formula, symmetry, system, experiment, method, result
stannite Cu₂CdSiTe₄, -, -, -, PBEsol, theoretical smallest direct gap 0.386 eV
chalcopyrite ZnSnP2, I-42d, "+2% biaxial strain in the (001) plane, other dimensions held", unstrained ZnSnP2 (I-42d): band gap 1.45 eV (298 K), B3LYP, theoretical smallest direct gap 1.658 eV; median energy of the optical transitions 4.881 eV